Na4CoTeO6 (P2/c, no. 13) was studied in r2SCAN+U, where its E_f equals -1.71 eV atom⁻¹.